When NaSi2 (001) [P4_132] (8.0 Å thick layer) is calculated with DFT-PBE, the work function Φ is 2.9 eV.

We ran DFT-PBEsol on CaHfIrZn (110) [F-43m] (4.7 Å thick layer) and found that its work function Φ is 3.1 eV.

We ran revPBE+D3(BJ) on 3R-CuInO2 (10-10) (6.8 Å thick layer) and found that its work function Φ is 5.6 eV.

We ran DFT-PBEsol on NaCl-type ThN (001) (5.1 Å thick layer) and found that its work function Φ is 3.3 eV. Experimentally, ThN (Fm-3m) has a work function of 3.1 eV.

We ran DFT (LDA) on a 2D sheet of MoReSe4 [Cm] (number of layers: 1) and found that its work function Φ is 4.6 eV.

When a film, in (110) orientation, of PtNiSi2 (t ≈ 9 Å, outermost Ni atoms replaced with Ir) is calculated with DFT-PBEsol, the work function Φ is 5.1 eV.

We ran DFT-PBE on a 2D sheet of Hf3SnS4Se2Te2 (remark: doubtful) and found that its work function Φ is 5.3 eV.

We ran DFT-PBEsol on NiSi (010) [Pmmn] (11.5 Å thick layer) and found that its work function Φ is 5.0 eV. In the lab, NiSi (Pnma) shows a work function of 4.82 eV.

We ran DFT-PBE on the (100) surface of Nb4CN2 [I4/mmm] (8.9 Å film) and found that its work function Φ is 3.3 eV.

When LiBi (110) [P4/mmm] (14.2 Å thick layer) is calculated with DFT (LDA), the work function Φ is 3.9 eV.

When the (001) surface of Ru3Rh [Cmcm] (8.6 Å film) is calculated with DFT-PBE, the work function Φ is 5.1 eV.

When PdInSn (11-20) [P3m1] (5.1 Å thick layer) is calculated with DFT-r2SCAN, the work function Φ is 4.3 eV.

When a film, in (001) orientation, of Sr2AuC (t ≈ 10 Å, outermost Au atoms replaced with As) is calculated with r2SCAN+D3(BJ), the work function Φ is 2.7 eV.

When MnFePdNi (110) [P4mm] (3.8 Å thick layer) is calculated with DFT-r2SCAN, the work function Φ is 4.5 eV.

We ran DFT-PBEsol on VMoCo2Si2 (100) [Pmn2_1] (3.5 Å thick layer) and found that its work function Φ is 4.7 eV.

When Ge substituting for Bi (site 2 of 3) in a sheet of In2SbBi (1 in 6) is calculated with DFT-PBEsol (remark: doubtful), the work function Φ is 4.7 eV.